Calculated properties

formula; symmetry; case; theory; remark; highest zone-center phonon frequency [cm-1]
rhombohedral K2InYI6; R3; -; PET-OMAD-S (machine-learned potential); without LO-TO splitting; 148
orthorhombic AgHg2InS4; Pmn21; -; GGA-PBEsol; without LO-TO splitting; 309
trigonal Ca2OF2; P-3m1; -; SevenNet-l3i5 (machine-learned potential); without LO-TO splitting; 386
Ni5BiIn9; P31m; -; PET-OMat-S (machine-learned potential); without LO-TO splitting; 206
orthorhombic FeMnPtAu5; Pmm2; -; r²SCAN; without LO-TO splitting; 194
Ca2MgAg4Al3; P-4m2; -; HSE; without LO-TO splitting; 273
NaLiSn2Cl6; R3; -; GGA-PBEsol; without LO-TO splitting; 251
CaGa2Te4; P-42m; -; PET-MAD-S 1.6 (machine-learned potential); without LO-TO splitting; 235
tetragonal SmMnGe; P4/nmm; -; PET-OMat-S (machine-learned potential); without LO-TO splitting; 233
HgZn3S3Se; P3m1; -; PET-OMAD-S (machine-learned potential); without LO-TO splitting; 328
trigonal Ga2NSb; P3m1; -; r²SCAN; without LO-TO splitting; 542
trigonal V3WTi2C6; P-3m1; -; GGA-PBEsol; without LO-TO splitting; 726
thortveitite-type manganese(II) pyrovanadate; -; biaxially strained by -2.4% in the (001) plane; HSE; without LO-TO splitting; 932
tetragonal Sr2IrPt3Al4; P-4m2; -; HSE; without LO-TO splitting; 354
trigonal Pb3Zn3S2Se4; P3m1; -; GGA-PBEsol; without LO-TO splitting; 303
orthorhombic Tl2ZnS2; Ibam; -; PET-OMAD-S (machine-learned potential); without LO-TO splitting; 295
monoclinic Sr2AgAl; P21/m; -; GGA-PBEsol; without LO-TO splitting; 242
SnHg3S4; P-43m; -; MACE-MPA-0 (machine-learned potential); without LO-TO splitting; 226
potarite (PdHg); P4/mmm; +1.5% shear strain between [100] and [001]; r²SCAN; without LO-TO splitting; 156
tetragonal MoRu5Si4; P4/mmm; -; HSE; without LO-TO splitting; 480
Sc3BiO; Pm-3m; -; vdW-DF2; without LO-TO splitting; 347
orthorhombic Cs4Au2PAs; Amm2; -; GGA-PBEsol; without LO-TO splitting; 296
triclinic C6H10ClNPbS2; P-1; -; rVV10; "doubtful: it relaxed to a cell whose proportions differ from the given one's by over 8%; without LO-TO splitting"; 3065
trigonal La2InGaC2O2; P3m1; -; GGA-PBEsol; without LO-TO splitting; 584
tetragonal Ca3Sc2O6; I4/mmm; -; MACE-MPA-0+D3(BJ) (machine-learned potential); without LO-TO splitting; 726
tetragonal EuLi4P3; P4/mmm; -; r²SCAN; without LO-TO splitting; 471
monoclinic Ta2Ni7; C2/m; -; EAM (force field); without LO-TO splitting; 439
orthorhombic Sc2Sb2Se3Te3; Imm2; -; PET-OMat-S (machine-learned potential); without LO-TO splitting; 249
Np; P4/nmm; +3% biaxial strain in the (001) plane, other dimensions held; r²SCAN; without LO-TO splitting; 128
triclinic CaGaAlSe2TeS; P1; -; PET-OMAD-S+D3(BJ) (machine-learned potential); without LO-TO splitting; 452
hexagonal Co4NiCu; P-6; -; PET-OMat-S (machine-learned potential); without LO-TO splitting; 281
orthorhombic Sn2PbCdSe4; Cmmm; -; GGA-PBEsol; without LO-TO splitting; 147